- SiO2(101) (α-cristobalite, single SiOH: 4.9 nm⁻²), N atom (in C6H19AlN3; bonded to 2 C and Al) of reacted Al(NMe2)3 (turned into C6H19AlN3 (with H from the slab, on O)), coverage = 0.61/nm2: HSE06 ΔSCF on r2SCAN+rVV10 geometries (remark: not checked against measurements; other products may be lower) N 1s core-level shift (CLS) with respect to nitrogen bonded to 2 C and one Al in the free tris(dimethylamido)aluminium molecule -0.17 eV
- Cl/Si(100)-(2×1) (1 ML, one Cl per dimer atom), N atom (bonded to 2 C, and to Si of the surface) of intact adsorbed imidazole, coverage = 0.85/nm2: PBEsol ΔSCF on r2SCAN+rVV10 geometries (remark: not checked against measurements; a bond of the surface opens) core-level N 1s binding-energy shift (relative to N bonded to 2 C in gaseous imidazole) 1.81 eV
- AlN, substitutional Hf impurity at the Al site, charge +1, atom: N with 3 Al at 1.91 Å and 1 Hf at 2.05 Å, 2.0 Å from the defect: r2SCAN ΔSCF (remark: such values missed their lab check) N 1s core-level shift relative to the perfect crystal 0.76 eV, initial-state term of ΔEB(N 1s) (defective minus perfect crystal) 0.96 eV, core-hole screening component of the nitrogen 1s XPS chemical shift vs. the defect-free crystal -0.20 eV
- β-Si3N4 (P6_3/m, no. 176), complex of an interstitial H atom and a vacant Si site, charge -3, atom: N with 1 H at 1.03 Å and 2 Si at 1.68 Å, 1.0 Å from the defect: HSE06 ΔSCF on r2SCAN geometries (remark: such values missed their lab check) N 1s core-level shift relative to the same site in the perfect crystal -1.81 eV, N 1s core-level binding energy shift relative to the average over N sites in the perfect crystal -2.11 eV
- Si3N4/Al0.25Ga0.75N (polar faces), N atom (bonded to 1 Si at 1.84 Å, 1 Al at 1.91 Å and 2 Ga at 1.98 to 2.06 Å; 5.1 Å from the defect's centre; 0.7 Å into the Al0.25Ga0.75N from the interface at the N face (000-1) of Al0.25Ga0.75N) at an N vacancy (charge +2; spin moment 1 μB; 1.8 Å into the amorphous Si3N4 from the interface at the N face (000-1) of Al0.25Ga0.75N) in a stack: r2SCAN ΔSCF on HSE06 geometries (remark: atoms' shifts narrowly missed their lab check; one small model of the interface; the mean of any spin-split line; not converged with the cell's size) defect-induced shift in the N 1s binding energy of the same atom 2.37 eV
- wurtzite GaN (P63mc), Sn on Ga's site next to interstitial H, charge 0, atom: N with 3 Ga at 1.96 to 1.97 Å and 1 Sn at 2.11 Å, 2.1 Å from the defect: r2SCAN ΔSCF (remark: such values missed their lab check) N 1s core-level shift relative to the perfect crystal 0.20 eV, initial-state term of ΔEB(N 1s) (defective minus perfect crystal) 0.33 eV, core-hole screening component of the nitrogen 1s XPS chemical shift vs. the defect-free crystal -0.13 eV
- bare (111)-oriented rhodium surface, N atom (bonded to 2 C and Ta, and to Rh of the surface; one of 3 alike) of intact adsorbed Ta(NMe2)5, coverage = 1.01/nm2: RPBE ΔSCF on r2SCAN+rVV10 geometries (remark: not checked against measurements; at best metastable, as a reacted form is lower) core-level N 1s binding-energy shift (relative to N bonded to 2 C and Ta in gaseous Ta(NMe2)5, 1.45, 1.45 and 2.04 Å from its heavy neighbours, after adding the adsorbate-free surface's work function) 0.60 eV
- HfO2(-111) (monoclinic, clean surface), N atom (in C4H12NSi; bonded to H, C and Si, and to Hf of the surface) of reacted SiH2(NHtBu)2 (split into C4H12NSi (on Hf and O) and C4H10N (on Hf)), coverage = 0.76/nm2: r2SCAN ΔSCF on r2SCAN+rVV10 geometries (remark: not checked against measurements; other products may be lower) core-level N 1s binding-energy shift (relative to N bonded to H, C and Si in gaseous SiH2(NHtBu)2) 1.01 eV, initial-state part of the N 1s shift (relative to N bonded to H, C and Si in gaseous SiH2(NHtBu)2) 2.24 eV, final-state (screening) part of the N 1s shift (relative to N bonded to H, C and Si in gaseous SiH2(NHtBu)2) -1.23 eV
- beta-Ga2O3 (C2/m), interstitial N, charge +3, atom: N with 3 O at 1.39 to 1.44 Å and 2 Ga at 2.29 to 2.30 Å, part of the defect: r2SCAN ΔSCF (remark: such values missed their lab check; metastable, as the same atoms form a lower defect) N 1s core-level binding energy shift relative to substitutional N on the O site in charge state -1 9.25 eV, initial-state component of the N 1s XPS chemical shift, referenced to nitrogen substituting for oxygen in the -1 charge state 8.46 eV, core-hole screening contribution to the N 1s binding-energy shift with respect to substitutional N_O with charge -1 0.79 eV
- monoclinic ZrO2(-111) hydroxylated to 4.5 bridged OH groups/nm², N atom (in C9H24HfN3; bonded to 2 C and Hf, and to Zr of the surface; one of 2 alike) of the adsorbed product of the step O-H* + Hf(NEtMe)4 → O-Hf(NEtMe)3* + HNEtMe, coverage = 0.75/nm2: r2SCAN ΔSCF on r2SCAN+rVV10 geometries (remark: not checked against measurements; the product may have lower forms) N 1s core-electron binding energy (CEBE) relative to that of N with 2 C and one Hf as bonded neighbors in the free TEMAH molecule -0.25 eV, N 1s BE shift due to initial-state effects, relative to N coordinated by 2 C and Hf in gas-phase TEMAH 0.79 eV, N 1s final-state shift vs. N bonded to 2 C and Hf in TEMAHf vapor -1.04 eV
- bare W(110), N atom (in C8H23N4Zr; bonded to 2 C and Zr, and to W of the surface; one of 2 alike) of reacted Zr(NMe2)4 (split into C8H23N4Zr (on W) and H (on W)), coverage 0.88 per nm²: r2SCAN ΔSCF on r2SCAN+rVV10 geometries (remark: not checked against measurements; other products may be lower) N 1s core-level shift with respect to N bound to 2 C and Zr in gaseous TDMAZ after adding the adsorbate-free surface's work function 0.71 eV, initial-state part of the N 1s shift (relative to N bonded to 2 C and Zr in gaseous Zr(NMe2)4, after adding the adsorbate-free surface's work function) 2.87 eV, final-state (screening) part of the N 1s shift (relative to N bonded to 2 C and Zr in gaseous Zr(NMe2)4, after adding the adsorbate-free surface's work function) -2.16 eV
- bare TiN(100), N atom (in C2H6N; bonded to 2 C, and to Ti of the surface) of the adsorbed product of the step SiMe3(NMe2) → SiMe3* + NMe2*, coverage 0.86 per nm²: r2SCAN ΔSCF on r2SCAN+rVV10 geometries (remark: not checked against measurements; the product may have lower forms; the hole is probably overscreened in this small cell) shift in nitrogen 1s binding energy, after adding the work function of the surface without adsorbate, from that of N bonded to 2 C and one Si in N,N-dimethyltrimethylsilylamine vapour -3.04 eV, core-hole screening contribution to the N 1s BE shift with respect to N bonded to 2 C and one Si in the free Me3SiNMe2 molecule, with the pre-adsorption work function added -2.63 eV
- commensurately strained Al0.25Ga0.75N on (0001) GaN, N atom (bonded to 1 H at 1.00 Å, 1 Al at 1.91 Å and 2 Ga at 1.97 Å; bonded to the added H; 6.4 Å into the Al0.25Ga0.75N from the interface at the Ga face (0001) of GaN) at interstitial H (charge +1; 5.4 Å into the Al0.25Ga0.75N from the interface at the Ga face (0001) of GaN) in a stack: PBEsol ΔSCF on HSE06 geometries (remark: atoms' shifts narrowly missed their lab check; one small model of the interface; the alloy is an ordered stand-in; includes this model's interface dipole) N 1s core-level shift (CLS) from the mean binding energy inside the GaN in the absence of the defect 1.08 eV, initial-state component of the N 1s binding-energy shift, referenced to the average peak position inside the pristine GaN 0.56 eV, final-state contribution to the N 1s binding-energy shift relative to the mean line inside defect-free GaN 0.52 eV
- SiO2 on Si3N4, N atom (bonded to 3 Si at 1.70 to 1.79 Å; 3.3 Å from the defect's centre; 3.7 Å into the amorphous Si3N4 from the interface) at an N vacancy (charge 0; spin moment 1 μB; 5.8 Å into the amorphous Si3N4 from the interface) in a stack: r2SCAN ΔSCF on HSE06 geometries (remark: atoms' shifts narrowly missed their lab check; one small model of the interface; the mean of any spin-split line; atoms move off their sites) N 1s binding energy shift relative to the average inside the defect-free amorphous Si3N4 -0.30 eV
- (0001) face of ruthenium with 25% of its hcp hollows filled by oxygen in a 2×2 superstructure, N atom (in C6H18N3Sn; bonded to 2 C and Sn, and to Ru of the surface) of reacted Sn(NMe2)4 (split into C6H18N3Sn (on Ru) and C2H6N (on Ru)), coverage = 0.99/nm2: r2SCAN ΔSCF on r2SCAN+rVV10 geometries (remark: not checked against measurements; other products may be lower) N 1s core-electron binding energy shift (ΔCEBE) relative to N attached to 2 C and one Sn in gaseous TDMASn, corrected by adding the work function of the surface without adsorbates -0.16 eV, initial-state ΔBE of N 1s (reference: N bonded to 2 C and Sn in Sn(NMe2)4 vapor, work function of the adsorbate-free surface added) 2.30 eV, final-state (screening) part of the N 1s shift (relative to N bonded to 2 C and Sn in gaseous Sn(NMe2)4, after adding the adsorbate-free surface's work function) -2.46 eV
- clean NiAl(110) surface, N atom (in N2; bonded to N) of reacted N2O (split into N2 (on Ni) and O (on Al and Ni)), coverage = 1.08/nm2: RPBE ΔSCF on r2SCAN+rVV10 geometries (remark: not checked against measurements; other products may be lower) core-level N 1s binding-energy shift (relative to N bonded to N and O in gaseous N2O, after adding the adsorbate-free surface's work function) -8.43 eV
- bare (110)-oriented molybdenum surface, N atom (in C10H24MoN3; bonded to 2 C and Mo) of reacted Mo(NtBu)2(NMe2)2 (split into C10H24MoN3 (on Mo) and C2H6N (on Mo)), coverage = 0.65/nm2: PBEsol ΔSCF on r2SCAN+rVV10 geometries (remark: not checked against measurements; other products may be lower) core-level N 1s binding-energy shift (relative to N bonded to 2 C and Mo in gaseous Mo(NtBu)2(NMe2)2, after adding the adsorbate-free surface's work function) -0.34 eV